* (2×1)-reconstructed Si(100) surface with each dimer atom capped by a single H, etch step (*Si)2(*SiH)Si• + NF3(g) → (*Si)2(*SiH)SiF + NF2(g) (the dangling bond taking F from NF3), 1.18 nm² cell: RPBE//r2SCAN+rVV10 (remark: r2SCAN+rVV10 missed its lab check on barriers; semilocal DFT tends to lower or remove radicals' barriers) ΔE‡ relative to the adsorbed reactants 0.02 eV, transition-state energy relative to the separated reactants 0.16 eV, reverse barrier height measured from the adsorbed product state 3.01 eV, effective barrier (largest energy rise from an earlier to a later state along the pathway, including desorption) 0.16 eV
* amorphous In-Zn oxide (In:Zn = 1:3), O atom (neighbours Zn at 1.98 Å (which has 4 O), Zn at 1.98 Å (4 O), In at 2.07 Å (5 O), Zn at 2.14 Å (5 O)), defect-free, quenched sample 4, 1 eV broadening, energy scale calibrated to ZnO's measured peak: r2SCAN with a full core hole (remark: such values missed their lab check; a learned potential made the glass) oxygen K-edge XAS onset (0.25 Mb cross-section threshold) 531.79 eV, spectral centroid Ec of the oxygen K-edge absorption in the range 528 to 548 eV 538.57 eV, X-ray absorption peak energy Ep (O K edge, 1st of 2 peaks) 535.2 eV, O K-edge XAS peak position (peak 2 of 2) 537.4 eV
* dissociation of adsorbed N2O into adsorbed NO and N on C6H6-precovered Mo(110) (1.7 C6H6 per nm²), 1.75 nm² cell: harmonic transition-state theory on rev-vdW-DF2 (remark: this method missed its lab check on clean surfaces' barriers; the barrier may be too high, as the path starts above the reactants' lowest state; the layer rearranges into a higher form than its reference, and a lower one may exist; a lower path, on which other bonds change too, may exist) log10(k_rev/s⁻¹) at 300 °C, per site at unit coverages -12.8, decadic logarithm of the reactive sticking coefficient at 300 °C in the absence of blocking by the layer 0.0
* Si-terminated NbSi2(10-12) with 5.2 Cl per nm² preadsorbed plus a further adsorbed Cl atom, 1.53 nm² cell: rev-vdW-DF2 Bader net charge Q_ads -0.72 e, adsorption-induced work function shift Δφ 0.19 eV, maximum harmonic vibrational wavenumber of the adsorbate 306 cm-1
* polar orthorhombic (Pca21) HfO2 with Ca on 6.25% of the cation sites and compensating vacancies on 3.12% of the O sites, (001) film at -2% biaxial strain, one quasi-random Hf30Ca2O62 cell, uniform polarization reversal with oxygen crossing the cation planes, through Pbcm: PBEsol (remark: the same calculation in r2SCAN+rVV10 missed its lab check; real films switch at far lower fields) intrinsic coercive field from max. dE/dP along the path, forward switching 21.5 MV/cm, backward-switching intrinsic Ec, from the steepest gradient of the energy–polarization path 21.6 MV/cm
* reaction Ir(C2H4)2(acac)* → Ir(CH3C(O)CC(CH3)O)(C2H4)2* + H* on Ir(211) precovered with 1.6 acac per nm², 1.82 nm² cell, acac: acetylacetonate: optB88-vdW//rev-vdW-DF2 (remark: the same calculation in rev-vdW-DF2 missed its lab check on clean surfaces' barriers; the layer has a lower arrangement that the search missed; the layer rearranges into a higher form than its reference, and a lower one may exist; the search may have missed a lower arrangement of the layer) ETS − EIS, with the adsorbed reactant as initial state 1.09 eV, transition-state level on the energy profile, with the gas-phase reactant as zero -1.51 eV, ETS(covered) − ETS(clean), both relative to the gas phase 0.79 eV
* gaseous AlF2(NH2), name: amidodifluoroaluminium: G0W0@ωB97X-D3(BJ)//ωB97X-D3(BJ) (remark: not checked against measurements) electron binding energy of occupied level 8, numbered downward from the highest with degenerate levels taken together 17.4 eV, electron binding energy of occupied level 9, numbered downward from the highest with degenerate levels taken together 27.0 eV, electron binding energy of occupied level 10, numbered downward from the highest with degenerate levels taken together 36.5 eV
* platinum dialuminide (Fm-3m), unsupported (110) film with a thickness of 0.42 nm, made, 2 atomic layers, 300 K, current along [001]: r2SCAN (remark: not checked against measurements) G_ball/W 6.22 G₀/nm, ballistic Landauer conductance per cross-sectional area G/A 1.16 ×10¹⁵ S/m², Sharvin conductance per unit area relative to the bulk value 1.25, ratio of electrical conductivity to that of the bulk for a common constant relaxation time 0.818
* Hf2Si2O5N2 with an amorphous structure, reaction Si-O + HCl → Si-Cl + H-O of one molecule with one Si-O bond, at one 1.61 Å bond picked for a low transition state, with the attacked Si bonded to 3 O and 1 N, and the leaving O to 2 Si at an angle of 176° to the bond: r2SCAN+rVV10 (remark: a learned potential made the glass; the attacked bond doesn't fully break) ZPVE contribution to the reaction energy ΔEr (w.r.t. the gas-phase reactant and guest-free glass) 0.11 eV
* dissociation of adsorbed RuCl4 into adsorbed RuCl3 and Cl on NH-precovered Ru(0001) (7.9 NH per nm²), 1.02 nm² cell: optB88-vdW//rev-vdW-DF2 (remark: the same calculation in rev-vdW-DF2 missed its lab check on clean surfaces' barriers; no saddle, and the path may rise further) barrier along the proposed path, relative to the adsorbed reactant 0.28 eV, barrier along the proposed path, relative to the gas-phase reactant -4.39 eV
* fluorinated monoclinic HfO2(-111), with 18.3 F per nm², reaction Hf(CF3COO)* + 3 F* → Hf vacancy + HfF3(CF3COO)(g) at a top Hf atom (originally bonded to 6 F; already out on the surface, 6.3 Å from its lattice site), in a rebuilt form of the surface, 1.31 nm² cell: HSE06-D3(BJ)//r2SCAN+rVV10 (remark: not checked against measurements; the surface has many rebuilt forms, and lower ones may exist; the surface is metastable, as it has a lower form) etch product desorption energy 3.01 eV
* OH⁻-mediated Si–O bond scission in the SiO2 model cluster SiF3-OSi(OH)3 in water, 4 further explicit waters, etchant at 1 mol/L, associative path: ωB97M-V/SMD//B3LYP-D4 (remark: this method missed its lab check) electronic energy ΔE of the prereaction complex referenced to the free reactants -103.4 kJ/mol, ΔEel (separated reactants → INT1 adduct) -114.6 kJ/mol, relative electronic energy of TS2 (2 H transfers, separated reactants as zero) -101.0 kJ/mol, electronic energy ΔE of intermediate 2 (adduct) referenced to the free reactants -177.1 kJ/mol, electronic energy of transition state 3, where the silicon–oxygen bond forms, relative to infinitely separated reactants -139.6 kJ/mol, electronic energy of adduct INT3 minus the sum of the electronic energies of the isolated reactants -157.6 kJ/mol
* amorphous In-Zn oxide (In:Zn = 5:1), Zn atom (bonded to 4 O at 1.97 to 2.11 Å), defect-free, quenched sample 5: LAK on r2SCAN geometries (remark: such values missed their lab check; a learned potential made the glass) zinc-67 quadrupolar coupling C_Q 24.2 MHz
* V_O + N near the interface of a-HfO2 on a-InGa3Zn2O8, 0.1 Å into the amorphous HfO2 from interface 2: HISS (remark: one site in one model; shallow levels aren't counted; the passivant doesn't stay bonded at the defect; the defect moves or rebonds away from this site; includes a wider rearrangement of the stack; a more oxidized form may be more stable; its depth differs with its charge) stable charge state q at EF = EV (amorphous InGa3Zn2O8) 5 e
* Langmuir–Hinshelwood step Rh(acac)2* + O* → Rh(acac)* + CH3C(O)2CHC(CH3)O* over Rh(100), acac: acetylacetonate: rev-vdW-DF2 (remark: this method missed its lab check; the barrier may be too low, as DFT didn't follow the whole path; DFT didn't follow the whole path) reaction barrier referenced to the separately adsorbed reactants 1.84 eV
* gaseous GeMe3(OH), name: hydroxytrimethylgermane: binary-encounter-Bethe (BEB) theory on G0W0 levels//ωB97X-D3(BJ) (remark: this method missed its lab check) maximum total ionisation cross section by electron impact 15.1 Å²
* monoclinic zirconia, Si–N complex (Si_Zr–N_O), charge 0, spin 1/2, on the O site with 4 Zr at a mean 2.21 Å, about C1 symmetry, nucleus: Zr with 6 O at 2.00 to 2.27 Å and 1 N at 2.86 Å, 2.86 Å from the atom with the most spin: PBEsol on HSE06 geometries (remark: this charge is never the stable one) ⁹¹Zr quadrupole coupling constant CQ -51.3 MHz, N↑ − N↓ in the atom's Voronoi cell 0.004 electrons
* an N vacancy near the interface of Si3N4 on the polar faces of GaN, 1.2 Å into the amorphous Si3N4 from interface 1, the Ga face, (0001), of GaN against Si3N4, at a site bonded to 1 Ga + 2 Si: HSE06 (remark: one site in one model; this method missed its lab check) (+1/0) charge transition level above the VBM of GaN 2.71 eV, trap depth below the GaN conduction band edge, +1/0 transition 0.50 eV
* SiH4* → SiH3* + H* on Cl-precovered, Si-terminated TaSi2(10-12) (9.2 Cl/nm²), 1.53 nm² cell: harmonic transition-state theory on rev-vdW-DF2 (remark: this method missed its lab check on clean surfaces' barriers; the layer has a lower arrangement that the search missed; the surface itself rearranges; the layer rearranges into a higher form than its reference, and a lower one may exist; may include a further rebuilding of the surface; the layer is metastable) decadic logarithm of the reactive sticking coefficient at 300 °C in the absence of blocking by the layer -10.2
* 2H-molybdenum disulfide (P63/mmc), Se–N complex (Se_S–N_S), 2H polytype, at the measured lattice, charge 0, C1 symmetry, local vibrational mode: the 3rd highest of 4: RPBE vibrational frequency in the harmonic approximation 543 cm-1
* ScAl7N8 (Cm), Re incorporated on the Al sublattice (Re_Al), an ordered alloy, on the 2a site with 4 N neighbours at a mean 1.91 Å: r2SCAN with HSE06 band edges zero-phonon line for electron capture in charge state +2 2.92 eV, relaxation energy for electron capture in charge state +2 0.60 eV, average phonon energy for electron capture in charge state +2 81 meV, Huang–Rhys factor (lower bound) for electron capture in the +2 charge state 7.4, classical nonradiative multiphonon (NMP) barrier for electron capture in charge state +2 2.23 eV, FWHM at room temperature of the luminescence from electron capture by a centre of charge +2 0.54 eV
* hafnon (hafnium silicate), La–La complex (La_Hf–La_Hf), charge -1, spin 1/2, about C2h symmetry, nucleus: O with 1 Si at 1.62 Å and 2 Hf at 2.06 to 2.33 Å, 6.27 Å from the atom with the most spin, mean of 2 alike: DD-PBE0 on HSE06 geometries isotropic hyperfine parameter a for ¹⁷O -2.70 MHz, anisotropic part b of the ¹⁷O hyperfine interaction (A∥ = a_iso + 2b) -3.00 MHz, ¹⁷O quadrupole coupling constant -2.83 MHz, N↑ − N↓ in the atom's Voronoi cell 0.017 electrons
* fluorinated monoclinic HfO2(-111), with 18.3 F per nm², one impact of a neutral 25 eV Xe atom, incident along the normal, on a line that passes 1.14 Å from F 1.0 Å above the top and 1.30 Å from Hf 0.5 Å below the top, slab at 0 K, at the moment of the greatest force on the projectile: r2SCAN molecular dynamics (remark: the total energy wasn't well conserved; one trajectory, not a mean) kinetic energy of the projectile 6.04 eV
* TiO2 with an amorphous structure, reaction Ti-O + HBr → Ti-Br + H-O of one molecule with one Ti-O bond, at one 1.77 Å bond picked as typical, with the attacked Ti bonded to 6 O, and the leaving O to 2 Ti at an angle of 155° to the bond: r2SCAN+rVV10 (remark: this method missed its lab check on reaction energies; a learned potential made the glass; other bonds change too; the search is unsure in glasses with a metal; the molecule splits at another bond first; the attacked bond doesn't fully break) energy change on reaction, starting from the free gas and the gas-free glass (negative when favoured) 1.75 eV